Task: estimate the r2SCAN meta-GGA result for Fe (Fm-3m) (remark: doubtful).
Answer: DOS within ~0.2 eV of E<sub>F</sub> 1.541 states/eV per atom and Fermi-surface average of v<sub>F</sub> 3.878 10⁵ m/s